crystal, system, functional, WF [eV]
Y6Al2C, "(111)-oriented slab, film thickness ~11 Å, plane indexed on the ordered lattice, Sn replacing the outermost Al atoms", DFT-PBEsol, 3.53